(10-13) twin boundary of WC-structured MoP; r2SCAN (remark: not checked against measurements); work of separation W_sep to relaxed, clean crystal surfaces 3.93 J/m2; ideal work of cleavage of the bulk crystal on the GB planes 5.38 J/m2
hcp Re (11-27)[1-100] symmetric tilt grain boundary; r2SCAN (remark: not checked against measurements; may depend on the cell's size); work of separation W_sep to relaxed, clean crystal surfaces 5.45 J/m2
the Σ11 (332)[1-10] symmetric tilt grain boundary in rock-salt MgO; r2SCAN (remark: not checked against measurements); work of separation W_sep to relaxed, clean crystal surfaces 6.24 J/m2; ideal work of cleavage of the bulk crystal on the GB planes 8.55 J/m2
the (503)[010] symmetric tilt grain boundary in β-Sn; r2SCAN (remark: not checked against measurements; r2SCAN puts another bulk phase lower; may depend on the cell's size; the boundary is a wide layer); work of separation W_sep to relaxed, clean crystal surfaces 0.69 J/m2
the Σ11 (77-1)/(-5-57)[1-10] asymmetric tilt grain boundary in diamond-cubic C; r2SCAN (remark: not checked against measurements; a lower structure may exist); work of separation W_sep to relaxed, clean crystal surfaces 7.04 J/m2
Σ21 (111) twist grain boundary in diamond-cubic Si; r2SCAN (remark: not checked against measurements); work of separation W_sep to relaxed, clean crystal surfaces 2.50 J/m2; ideal work of cleavage of the bulk crystal on the GB planes 3.11 J/m2
Σ9 (111)/(-1-15)[1-10] asymmetric tilt grain boundary in bcc Nb; r2SCAN (remark: not checked against measurements; may depend on the cell's size); work of separation W_sep to relaxed, clean crystal surfaces 3.76 J/m2
Σ67(337)[1-10] symmetric tilt boundary in an fcc Ag bicrystal; r2SCAN (remark: not checked against measurements; a lower structure may exist; may depend on the cell's size); work of separation W_sep to relaxed, clean crystal surfaces 1.73 J/m2